| compound | symmetry | system | theory | remark | defect formation energy [eV] |
|---|---|---|---|---|---|
| Ti5Al2C2N | R-3m | neutral N monovacancy (V_N), pure-element reservoirs, 40-atom supercell | HSE06 hybrid DFT | doubtful: it includes the strain energy of another functional's geometry | 4.77 |